First-principles data

## As<sub>2</sub>CaHfPt<sub>2</sub> [P6<sub>3</sub>/mmc, No. 194]
isotropic Eliashberg theory in r2SCAN results
superconducting temperature by isotropic Eliashberg theory: 0.7 K

## Th2Tc3Ga [Cmcm]
isotropic Eliashberg theory in PBEsol results
superconducting temperature by isotropic Eliashberg theory: 6.2 K